DFT results

- Σ5 (310)[001] symmetric tilt grain boundary in θ-CuAl2: r2SCAN + Landauer transport (remark: this method missed its lab check on pure metals' clean boundaries; may include another fault beside the boundary) specific resistance 0.503 fΩ m², average probability of electron reflection 31.8 %, ballistic Landauer conductance per unit area 0.6322 ×10¹⁵ S/m²